First-principles data

Al1 Li1 S4 Sn1 [I4̄] was studied in r2SCAN+rVV10, where its density ρ equals 2.92 g/cm3, its energy above the lowest-energy combination of other phases equals 47 meV/atom and its crystal binding energy relative to isolated atoms equals 4.04 eV per atom.

Within r²SCAN, NaCa2C6S2 [P21/m] is found to have a density ρ of 2.36 g/cm3, an energy above the lowest-energy combination of other phases of 22 meV/atom, a crystal binding energy relative to isolated atoms of 6.04 eV per atom and a density of states at the Fermi level of 0.15 per eV per atom.

Within r²SCAN, skutterudite NiSb₃ is found to have a density ρ of 7.26 g/cm3, an energy above the lowest-energy combination of other phases of 15 meV/atom, a crystal binding energy relative to isolated atoms of 3.20 eV per atom and a density of states at the Fermi level of 0.63 per eV per atom.

Cu1 Nb1 Ti1 [P4/nmm] was studied in r²SCAN, where its density ρ equals 7.32 g/cm3, its energy above the lowest-energy combination of other phases equals 20 meV/atom, its crystal binding energy relative to isolated atoms equals 5.06 eV per atom and its density of states at the Fermi level equals 0.88 per eV per atom.

Within r2SCAN+rVV10, B1 F3 K1 O1 [P1̄] is found to have a density ρ of 2.42 g/cm3, an energy above the lowest-energy combination of other phases of 115 meV/atom and a crystal binding energy relative to isolated atoms of 4.88 eV per atom.

Within r2SCAN+rVV10, As1 B1 O3 [R3] is found to have a density ρ of 3.33 g/cm3, an energy above the lowest-energy combination of other phases of 83 meV/atom and a crystal binding energy relative to isolated atoms of 5.44 eV per atom.

Within r²SCAN, N1 O2 Zr5 [C2/c] is found to have a density ρ of 6.94 g/cm3, an energy above the lowest-energy combination of other phases of 51 meV/atom, a crystal binding energy relative to isolated atoms of 6.80 eV per atom and a density of states at the Fermi level of 0.43 per eV per atom.

Within vdW-DF3-opt2, Bi2 Li4 O1 [Cmmm] is found to have a density ρ of 6.42 g/cm3, an energy above the lowest-energy combination of other phases of 27 meV/atom and a density of states at the Fermi level of 0.20 per eV per atom.

Co1 O8 Sn1 Ta2 [Cmcm] was studied in r2SCAN+U, where its density ρ equals 7.93 g/cm3 and its energy above the lowest-energy combination of other phases equals 30 meV/atom.

Within PBEsol, Hf6 Hg1 Os5 [P4/mmm] is found to have a density ρ of 17.69 g/cm3 and a density of states at the Fermi level of 0.40 per eV per atom.

Al1 Si1 Y2 [Amm2] was studied in PBEsol, where its density ρ equals 4.24 g/cm3, its energy above the lowest-energy combination of other phases equals -2 meV/atom and its density of states at the Fermi level equals 0.71 per eV per atom.

Within r2SCAN+rVV10, CsKHgGe [Pbcm] is found to have a density ρ of 5.13 g/cm3, an energy above the lowest-energy combination of other phases of 35 meV/atom and a crystal binding energy relative to isolated atoms of 1.88 eV per atom.

Cd2 Cs2 Hg1 S1 Te3 [C2] was studied in r²SCAN, where its density ρ equals 5.43 g/cm3, its energy above the lowest-energy combination of other phases equals 21 meV/atom and its crystal binding energy relative to isolated atoms equals 2.35 eV per atom.

Ru1 Se1 Si1 [P2₁/c] was studied in r2SCAN+rVV10, where its density ρ equals 7.06 g/cm3, its energy above the lowest-energy combination of other phases equals 162 meV/atom and its crystal binding energy relative to isolated atoms equals 5.17 eV per atom.

Within r2SCAN+rVV10, Cd1 Hf2 N4 Zn1 [P3m1] is found to have a density ρ of 9.63 g/cm3 and a crystal binding energy relative to isolated atoms of 5.57 eV per atom.

Within r²SCAN, Al3 B8 [Cmmm] is found to have a density ρ of 2.85 g/cm3, a crystal binding energy relative to isolated atoms of 5.49 eV per atom and a density of states at the Fermi level of 0.173 per eV per atom.

Within r²SCAN, Bi2 La5 O12 [C2/m] is found to have a density ρ of 6.84 g/cm3, an energy above the lowest-energy combination of other phases of 83 meV/atom, a crystal binding energy relative to isolated atoms of 5.86 eV per atom and a density of states at the Fermi level of 0.12 per eV per atom.

Within r²SCAN, Sb1 Sc2 Se1 [R3̄m] is found to have a density ρ of 5.28 g/cm3, an energy above the lowest-energy combination of other phases of 38 meV/atom, a crystal binding energy relative to isolated atoms of 4.74 eV per atom and a density of states at the Fermi level of 0.49 per eV per atom.

Mo2 O7 Si2 [P3̄1m] was studied in r2SCAN+U, where its density ρ equals 4.08 g/cm3 and its energy above the lowest-energy combination of other phases equals 14 meV/atom.

Ca1 Ir2 P2 [P3₂21] was studied in r²SCAN, where its density ρ equals 9.06 g/cm3, its energy above the lowest-energy combination of other phases equals -28 meV/atom and its crystal binding energy relative to isolated atoms equals 5.65 eV per atom.

O4 Si1 Tl1 Y1 [Pnma] was studied in r²SCAN, where its density ρ equals 6.24 g/cm3, its energy above the lowest-energy combination of other phases equals 69 meV/atom and its crystal binding energy relative to isolated atoms equals 6.03 eV per atom.

O7 Sc7 Y1 [F4̄3m] was studied in r²SCAN, where its density ρ equals 4.68 g/cm3, its energy above the lowest-energy combination of other phases equals 106 meV/atom, its crystal binding energy relative to isolated atoms equals 6.38 eV per atom and its density of states at the Fermi level equals 0.57 per eV per atom.

Within PBEsol, Be12SiB6 [Pmm2] is found to have a density ρ of 2.24 g/cm3 and a density of states at the Fermi level of 0.13 per eV per atom.

Pb3CdO4 [P-43n] was studied in r²SCAN, where its density ρ equals 9.31 g/cm3, its energy above the lowest-energy combination of other phases equals 312 meV/atom and its density of states at the Fermi level equals 0.03 per eV per atom.

Co1 Ga2 Mg1 [I4/mmm] was studied in r2SCAN+rVV10, where its density ρ equals 6.68 g/cm3, its energy above the lowest-energy combination of other phases equals 171 meV/atom, its crystal binding energy relative to isolated atoms equals 3.27 eV per atom and its density of states at the Fermi level equals 0.28 per eV per atom.

Li6 Mo11 N22 Zn5 [P3m1] was studied in r2SCAN+rVV10, where its density ρ equals 6.62 g/cm3, its energy above the lowest-energy combination of other phases equals 73 meV/atom, its crystal binding energy relative to isolated atoms equals 4.94 eV per atom and its density of states at the Fermi level equals 0.26 per eV per atom.

BiOF (bismuthyl fluoride) [Pnma] was studied in r²SCAN, where its density ρ equals 8.34 g/cm3 and its crystal binding energy relative to isolated atoms equals 3.87 eV per atom. Experimentally, BiOF (zavaritskite, P4/nmm) has a density of 9 g/cm³ (measured specific gravity).

Within r2SCAN+rVV10, Ag4 Br8 Li2 Pb1 [P3̄m1] is found to have a density ρ of 5.78 g/cm3, an energy above the lowest-energy combination of other phases of 32 meV/atom and a crystal binding energy relative to isolated atoms of 2.93 eV per atom.

B4 S1 Se11 W4 [P3̄m1] was studied in r2SCAN+rVV10, where its density ρ equals 7.37 g/cm3, its energy above the lowest-energy combination of other phases equals 20 meV/atom and its crystal binding energy relative to isolated atoms equals 5.05 eV per atom.

MnFeSi2 [P21] was studied in r²SCAN, where its density ρ equals 6.10 g/cm3, its energy above the lowest-energy combination of other phases equals 35 meV/atom, its crystal binding energy relative to isolated atoms equals 4.60 eV per atom and its density of states at the Fermi level equals 0.48 per eV per atom.

Co4 Cu1 H24 Mg7 [R3m] was studied in r²SCAN, where its density ρ equals 3.17 g/cm3, its energy above the lowest-energy combination of other phases equals 52 meV/atom, its crystal binding energy relative to isolated atoms equals 2.72 eV per atom and its density of states at the Fermi level equals 0.08 per eV per atom.

Within r2SCAN+rVV10, Nb3 Sc1 Se6 [P6₃22] is found to have a density ρ of 6.26 g/cm3, an energy above the lowest-energy combination of other phases of -37 meV/atom and a crystal binding energy relative to isolated atoms of 5.39 eV per atom.